Calculated properties

With Boltzmann equation in PET-OMat, on a structure that the potential relaxed and DFT didn't, we obtain for Ho2TeSe2 (space group Immm, No. 71) (temperature: 300) a fractional contribution of the wave-like channel to κph at T = 300 K from the BTE using a machine-learning potential (MLP) of 2.73 %, a fractional four-phonon scattering rate Γ4/Γ_tot of heat-carrying phonons at 300 K from the Boltzmann transport equation (BTE) using an ML interatomic potential of 19.3 %, a phonon mean free path at 50% cumulative lattice thermal conductivity at 300 K (BTE, machine-learning potential) of 20.9 nm, an a-axis lattice thermal conductivity at 300 K (BTE, machine-learned potential) of 3.42 W/(m K), a b-axis lattice thermal conductivity at 300 K (machine-learned interatomic potential, phonon BTE) of 3.34 W/(m K) and a κL along c at 300 K (MLIP-BTE) of 1.57 W/(m K). Calculations on CuAl3P2Se2 (space group P-4m2, No. 115) with r2SCAN meta-GGA yield a formation energy of -0.74 eV per atom. With r²SCAN+U, we obtain for Li4Mo3O8 (space group C2, No. 5) a mean atomic volume of 10.8 Å3/atom. With r²SCANh, we obtain for Ge2Sb2Se5 (space group P-3m1, No. 164) a computed VBM–CBM gap of 0.78 eV. Calculations on zinc-blende InSb (space group F-43m) with r2SCAN meta-GGA yield an e-ph coupling parameter for 0.1 doped holes per atom using the r²SCAN functional of 0.29, a logarithmic average phonon frequency ω_log at 0.1 holes per atom in r2SCAN of 8.0 meV, a Tc (anisotropic, r2SCAN, 0.1 holes/atom) of 0.0 K and a SC transition temperature (r2SCAN, hole-doped, 0.1 h⁺/atom) of 0.0 K. Experiment gives InSb (like A5) a superconducting temperature of 4.8 K (quenched from 170 kbar into liquid nitrogen). With r²SCANh, we obtain for zinc-blende magnesium selenide a magnetic moment per atom of 0.00 μB per atom. With r2SCAN meta-GGA, we obtain for AuSi(101) (space group Pnma, No. 62) an E_surf of 0.74 J/m^2. With r2SCAN meta-GGA, we obtain for HfCuSi(013) (space group Pnma, No. 62) an E_surf of 2.07 J/m^2. Calculations on In5P3S3 (space group Pmm2, No. 25) with the Bethe-Salpeter equation for an X-ray absorption spectrum (on r²SCAN's bands) (remark: at one of S's 2 sites) yield a S K-edge XANES first-peak cross section (BSE) of 0.36 Mb. With r²SCAN+rVV10, for the best-conducting or the mean polarisation, we obtain for Mo3Al2GeSi3 (space group I4mm) (remark: above a zero of ε1 at 0.99 eV that is too damped to count) a ħω_p of the lowest plasmon (most conductive polarisation or polarisation average) of 20.53 eV. Calculations on AuI2 (space group C2/m, No. 12) with r²SCAN+rVV10 yield a density of 7.20 g/cc, a ΔE vs. competing phases of 24 meV per atom, a cohesive energy of 2.26 eV per atom and a DOS at the Fermi level of 0.58 per eV per atom. With Eliashberg theory (on r²SCAN's linear response, with PBEsol's spin-orbit correction), we obtain for HfAl4C4 (space group P-3m1, No. 164) a Sommerfeld constant from r2SCAN with any spin-orbit coupling correction included of 2.32 mJ/(mol K²), an anisotropic Eliashberg Tc (r2SCAN, with any spin-orbit correction) of 0.1 K, an electron-phonon mass enhancement parameter λ of 0.26, a superconducting Tc within the isotropic approximation to Eliashberg theory of 0.0 K, a product λ⟨ω²⟩ of EPC constant and mean square phonon frequency in r2SCAN, with any SOC correction of 585 meV² and a r2SCAN logarithmically averaged phonon energy ħω_log, with the spin-orbit coupling correction if any of 33.3 meV. With r2SCAN meta-GGA, we obtain for Na3CuO2(110) (space group P4_2/mnm, No. 136) a VBM depth below vacuum of 3.09 eV. Calculations on Ti2Ta3Mo4 (space group I4/mmm, No. 139) with r2SCAN meta-GGA (remark: the magnetic order is undecided) yield a magnetic moment per atom of 0.09 μB per atom. With r2SCAN meta-GGA, we obtain for Y3GaS6 (space group Cmc21) a r2SCAN high-frequency relative permittivity of 5.94. Calculations on LaGaTe2 (space group P2_1/m, No. 11) with G0W0@r²SCAN (with r²SCAN's spin-orbit coupling added) yield a computed lowest direct energy gap at the G0W0 level including spin–orbit interaction of 1.67 eV and a computed difference between the direct and fundamental band gaps (G0W0+SOC) of 0.06 eV. Calculations on the (0001) surface of RbAlP (space group P63/mmc) with r2SCAN meta-GGA yield an E_surf of 0.17 J/m^2. With r²SCAN+rVV10, we obtain for Tl3VSe4 (space group I-43m, No. 217) a density of 7.05 g/cc, a ΔE vs. competing phases of -47 meV per atom and a cohesive energy of 3.48 eV per atom. With HSE06 hybrid DFT, we obtain for Cd2Nb2O7 (space group Fd-3m) a computed VBM–CBM gap of 3.61 eV. Calculations on La3ZnSi3 (space group Imm2) with r2SCAN meta-GGA yield a bulk modulus B of 73 GPa. With HSE06 hybrid DFT, we obtain for Mg3TeO6 (space group R-3) a computed VBM–CBM gap of 5.23 eV. Calculations on CuAu-I-type platinum manganese with DFT (PBEsol) yield a maximum spin polarization of the phonon-limited current over all directions of 0.00 %, a magnitude of the average transport spin polarization (electron–phonon scattering only) of 0.00 % and a minimum eigenvalue of the electron-phonon resistivity tensor ρe-ph at 300 K of 10.14 μΩ·cm. With r2SCAN meta-GGA, we obtain for P4Se5 (space group P2_1, No. 4) a r2SCAN high-frequency relative permittivity of 6.31. With r2SCAN meta-GGA, we obtain for defect chalcopyrite ZnGa2Te4 (space group I-4) a phononic thermal conductivity κph parallel to the crystallographic a axis at 300 K from the BTE at the r2SCAN level of 5.44 W/(m K), a BTE-calculated b-direction phonon thermal conductivity κph at 300 K in r2SCAN of 5.44 W/(m K), a c-axis κ_lat at 300 K from first-principles Boltzmann transport (r²SCAN) of 6.29 W/(m K), a Λ at κ_cum/κL = 0.5 (r2SCAN phonon BTE, 300 K) of 98.3 nm, a lattice contribution to the thermal conductivity at 300 K (directional average, single isotope per element, r2SCAN + BTE) of 5.86 W/(m K) and a four-phonon contribution to the total scattering rate of heat-carrying phonons at 300 K (BTE, r2SCAN) of 7.8 %.